Ti3W in Cmcm | HSE12s | computed electronic band gap: 0.00 eV